DFT results

## rhombohedral InGa₂Al₄N₇ (R3m, No. 160), neutral Al monovacancy (VAl) (site 4 of 4), 42-atom simulation cell, with respect to the elemental phases
DFT (PBEsol) results
formation energy: 9.30 eV

## cubic WMo₂Cr (F-43m, No. 216), Sb atom occupying a Cr lattice site (SbCr), substituted fraction x = 1/8
DFT (r2SCAN) results
remark: doubtful
substitution energy: 1.14 eV

## tetragonal TaMo₂(110) surface (P4/mmm, No. 123), 6.7 Å thick film
SevenNet-0 (machine-learned potential) results
surface energy: 2.46 J/m2

## rhombohedral LiLa₂FeO₆ (R-3, No. 148), Sr atom occupying a La lattice site (SrLa), substituted fraction x = 1/8
DFT (PBEsol) results
remark: not the ground state
net spin moment of the cell: 13 μB
largest spin moment on one atom: 2.210 μB

## tetragonal Mg₂ScZn(100) surface (I4/mmm, No. 139), 6.8 Å thick film
SOGGA results
work function: 3.69 eV

## Ca2TaPt3Si4 (P-4m2), neutral Si vacancy (site 2 of 3), 40-atom cell
HISS results
density of states within about 0.4 eV of the Fermi level: 0.344 states/eV per atom

## orthorhombic CaZn₂Sb₂ (Amm2, No. 38), Si atom occupying a Sb lattice site (SiSb) (8-fold site), substituted fraction x = 1/12
hybrid DFT (HSE06) results
density of states within about 0.4 eV of the Fermi level: 0.182 states/eV per atom

## MgLa2O4 (Cmce), (110) surface, 12.5 Å film
DFT (LDA) results
electron affinity: 1.80 eV

## orthorhombic La₂AuCu₄Si₃ (C222, No. 21), Ge atom occupying a Si lattice site (GeSi) (5-fold site), substituted fraction x = 1/9
hybrid DFT (HSE06) results
remark: doubtful: it includes the strain energy of another functional's geometry
substitution energy: -0.10 eV

## cubic Cu₃AsS₄ (P-43m, No. 215), W atom occupying an As lattice site (WAs), substituted fraction x = 1/4
DFT (LDA) results
density of states within about 0.4 eV of the Fermi level: 0.286 states/eV per atom

## Pd4Ag3AuZn2 (Amm2)
DFT (r2SCAN) results
volume: 15.5 Å³/atom

## orthorhombic La₃Cu (Imm2, No. 44), neutral Cu monovacancy (VCu), La-rich environment, 36 atoms per supercell
DFT (PBEsol) results
formation energy: 0.53 eV

## tetragonal Hf₄SiP (P4/mcc, No. 124), Ta atom occupying a Hf lattice site (TaHf), substituted fraction x = 1/16
r²SCAN+D3(BJ)-ATM+SOC results
density of states within about 0.4 eV of the Fermi level: 0.392 states/eV per atom

## tetragonal Li₂HgBr₄ (I-4, No. 82)
DFT (r2SCAN) results
shear modulus (Hill average): 5.40 GPa
Young's modulus (Hill average): 14.30 GPa
elastic constant C11: 17.31 GPa
elastic constant C12: 12.76 GPa
elastic constant C13: 11.18 GPa
elastic constant C33: 17.33 GPa

## monoclinic SrIn₂I₄(100) surface (C2/m, No. 12), 18.2 Å thick film
PBEsol+D3(BJ) results
electron affinity: 3.28 eV

## trigonal TlCdCrCl₆(11-20) surface (P312, No. 149), 6.5 Å thick film
hybrid DFT (HSE06) results
theoretical band gap: 2.96 eV

## trigonal ordered K₂.₅Na₀.₅P (P3m1, No. 156)
HSE06@PBE results
theoretical band gap: 0.85 eV

## cubic Nb₃Cr(110) surface (Fm-3m, No. 225), 4.5 Å thick film
HISS results
remark: doubtful: it includes the strain energy of another functional's geometry
surface energy: 2.45 J/m2

## monoclinic Sr₂AgB₂S₆ (C2/m, No. 12)
TM results
density of states within about 0.4 eV of the Fermi level: 0.134 states/eV per atom

## rhombohedral Ba₂Pd₆AlSb (R-3m, No. 166)
r²SCAN+SOC results
density of states within about 0.2 eV of the Fermi level: 0.347 states/eV per atom

## orthorhombic InMnF₃ (Ama2, No. 40)
hybrid DFT (HSE06) results
remark: not the ground state; doubtful: it includes the strain energy of another functional's geometry
formation energy: -2.33 eV/atom

## monoclinic V₅Mo₂(100) surface (C2/m, No. 12), 13.4 Å thick film
vdW-DF2 results
density of states within about 0.2 eV of the Fermi level: 1.137 states/eV per atom

## NbWSSe3 (Pmn21), sheet, 2 layers
HSE06+D3(BJ) results
density of states within about 0.2 eV of the Fermi level: 0.318 states/eV per atom

## AuCu3-type YPd₃(111) surface, 4.7 Å thick film
DFT (PBEsol) results
work function: 4.06 eV

## KCuTe (P63/mmc), (11-20) surface, 11.0 Å film
DFT (r2SCAN) results
electron affinity: 2.33 eV

## monoclinic potassium hexafluoroarsenate(010) surface (C2/m, No. 12), 11.5 Å thick film
HISS results
ionization potential: 12.29 eV

## tetragonal Ti₅NbCo₄(110) surface (P4/mmm, No. 123), 4.2 Å thick film
DFT (PBEsol) results
surface energy: 2.02 J/m2

## Th7Te12 (P-6), neutral Te vacancy (site 3 of 4), 38-atom cell
MGGAC results
density of states within about 0.4 eV of the Fermi level: 0.384 states/eV per atom

## rhombohedral Sr₄RuO₆ (R-3c, No. 167)
DFT (r2SCAN) results
magnetic moment: 0.18 μB/atom

## cubic TiNbZn₄ (F-43m, No. 216), neutral Nb monovacancy (VNb), 24 atoms per supercell
DFT (PBEsol) results
density of states within about 0.4 eV of the Fermi level: 0.819 states/eV per atom

## orthorhombic ScGaAl (Pnma, No. 62)
DFT (PBEsol) results
volume: 17.7 Å³/atom

## hexagonal TiTaAlN (P-6m2, No. 187), neutral Ti antisite on the Ta site (TiTa), 32 atoms per supercell
r²SCAN+SOC results
density of states within about 0.4 eV of the Fermi level: 0.401 states/eV per atom